Simulation summary

We ran DFT-r2SCAN on Fe<sub>2</sub>Ge (space group I4/mmm, No. 139) and found that its real part of the relative permittivity at 633 nm is -3.4 and its ε″(633 nm) is 16. We ran DFT-r2SCAN on Al<sub>3</sub>Ta (space group Pmmn, No. 59) and found that its real part of the relative permittivity at 633 nm is 20 and its ε″(633 nm) is 27. We ran DFT-r2SCAN on Nb2GaC MAX phase (space group P63/mmc) and found that its real part of the relative permittivity at 633 nm is 8.8 and its ε″(633 nm) is 17. We ran DFT-r2SCAN on Y2RuRhGa (space group Imm2) and found that its real part of the relative permittivity at 633 nm is 2.0 and its ε″(633 nm) is 15. When Al<sub>4</sub>InAg<sub>3</sub>Ca<sub>2</sub> (space group P-4m2, No. 115) is calculated with DFT-r2SCAN, the real part of the relative permittivity at 633 nm is -3.8 and the ε″(633 nm) is 14. We ran DFT-r2SCAN on tetragonal In5RhTb (space group P4/mmm, No. 123) and found that its real part of the relative permittivity at 633 nm is -0.62 and its ε″(633 nm) is 25. When Ir<sub>3</sub>RuTh<sub>2</sub>Si<sub>4</sub> (space group P-4m2, No. 115) is calculated with DFT-r2SCAN, the real part of the relative permittivity at 633 nm is 7.0 and the ε″(633 nm) is 16. We ran DFT-r2SCAN on MnVCaP<sub>2</sub> (space group I-4m2, No. 119) and found that its real part of the relative permittivity at 633 nm is 7.1 and its ε″(633 nm) is 12. We ran DFT-r2SCAN on Pd<sub>12</sub>SrP<sub>6</sub> (space group R-3m, No. 166) and found that its real part of the relative permittivity at 633 nm is -1.7 and its ε″(633 nm) is 14. We ran DFT-r2SCAN on Sr2Rh3IrSn4 (space group P-4m2) and found that its real part of the relative permittivity at 633 nm is -5.4 and its ε″(633 nm) is 12. When Ga<sub>5</sub>RuCa (space group P4/mmm, No. 123) is calculated with DFT-r2SCAN, the real part of the relative permittivity at 633 nm is -3.7 and the ε″(633 nm) is 26. When Rh<sub>6</sub>SrSb<sub>4</sub> (space group P-6m2, No. 187) is calculated with DFT-r2SCAN, the real part of the relative permittivity at 633 nm is 5.9 and the ε″(633 nm) is 21. When Au<sub>2</sub>Li<sub>2</sub>RbSb<sub>2</sub> (space group R-3m, No. 166) is calculated with r²SCAN+rVV10, the real part of the relative permittivity at 633 nm is -0.11 and the ε″(633 nm) is 8.6. When Sn<sub>3</sub>Pd<sub>12</sub>Sc (space group P4/mmm, No. 123) is calculated with DFT-r2SCAN, the real part of the relative permittivity at 633 nm is -4.8 and the ε″(633 nm) is 32. When Ag<sub>2</sub>Sr<sub>4</sub>O (space group I4/mmm, No. 139) is calculated with DFT-r2SCAN, the real part of the relative permittivity at 633 nm is -4.8 and the ε″(633 nm) is 5.1. We ran DFT-r2SCAN on Al<sub>7</sub>Mg<sub>2</sub>Sr<sub>3</sub> (space group R-3m, No. 166) and found that its real part of the relative permittivity at 633 nm is -6.5 and its ε″(633 nm) is 23.